Computed values

[r2SCAN meta-GGA] Mn3MoHf2 [R-3m, #166]: minimum Mo–Mn interatomic distance = 2.50 Å, minimum Hf–Mn interatomic distance = 2.91 Å
[r2SCAN+rVV10] ZnNaCsBr4 [P21/m, #11]: minimum Zn–Br interatomic distance = 2.37 Å, minimum Na–Br interatomic distance = 2.86 Å, minimum Cs–Br interatomic distance = 3.45 Å
[r2SCAN meta-GGA] Pd4Au2Sn [P1]: minimum Pd–Sn interatomic distance = 2.65 Å, minimum Pd–Au interatomic distance = 2.75 Å, shortest Pd–Pd distance = 2.77 Å
[r2SCAN meta-GGA] SnIrLa [P-62m, #189]: minimum Ir–Sn interatomic distance = 2.81 Å, minimum La–Ir interatomic distance = 3.10 Å
[r2SCAN meta-GGA] Ag6BaGe2 [P4/mmm, #123]: shortest Ge–Ge distance = 2.58 Å, minimum Ag–Ge interatomic distance = 2.69 Å, shortest Ag–Ag distance = 2.85 Å, minimum Ba–Ge interatomic distance = 3.50 Å
[r2SCAN+rVV10] LaRb2CsCl6 [R3, #146]: minimum La–Cl interatomic distance = 2.80 Å, minimum Rb–Cl interatomic distance = 3.19 Å, minimum Cs–Cl interatomic distance = 3.34 Å
[r2SCAN meta-GGA] ZrScLa2O [P4/mmm, #123]: minimum Sc–O interatomic distance = 2.10 Å, minimum La–O interatomic distance = 2.67 Å, minimum La–Zr interatomic distance = 3.39 Å
[r2SCAN+rVV10] ordered Sr0.5Ca0.5LaTe2 [P2/m, #10]: minimum Ca–Te interatomic distance = 3.19 Å, minimum La–Te interatomic distance = 3.23 Å, minimum Sr–Te interatomic distance = 3.25 Å
[r2SCAN+rVV10] C10H8F6N8O [Cc, #9]: minimum H–N interatomic distance = 1.01 Å, minimum C–H interatomic distance = 1.08 Å, minimum C–O interatomic distance = 1.23 Å, minimum C–N interatomic distance = 1.31 Å, minimum C–F interatomic distance = 1.33 Å, shortest N–N distance = 1.36 Å
[r2SCAN meta-GGA] ZnSc3C [Imma, #74]: minimum Sc–C interatomic distance = 2.26 Å, minimum Sc–Zn interatomic distance = 2.79 Å
[r2SCAN meta-GGA] Pd2CaO4 [I41/a, #88]: minimum Pd–O interatomic distance = 1.96 Å, minimum Ca–O interatomic distance = 2.38 Å
[r2SCAN+rVV10] InSr11Sb9 [Iba2, #45]: shortest Sb–Sb distance = 2.86 Å, minimum In–Sb interatomic distance = 2.93 Å, minimum Sr–Sb interatomic distance = 3.19 Å
[r2SCAN+U] Cs2NpO2Cl4 (dicesium neptunyl tetrachloride) [C2/m, #12]: minimum Np–O interatomic distance = 1.76 Å, minimum Np–Cl interatomic distance = 2.67 Å, minimum Cs–O interatomic distance = 3.37 Å
[r2SCAN meta-GGA] PtNi7 [Fm-3m, #225]: shortest Ni–Ni distance = 2.52 Å, minimum Ni–Pt interatomic distance = 2.52 Å
[r2SCAN meta-GGA] RuGdC2 [Cmcm, #63]: shortest C–C distance = 1.37 Å, minimum Ru–C interatomic distance = 2.14 Å, minimum Gd–C interatomic distance = 2.58 Å
[r2SCAN meta-GGA] MgTiPt [P-3m1]: minimum Ti–Pt interatomic distance = 2.61 Å, shortest Mg–Mg distance = 2.83 Å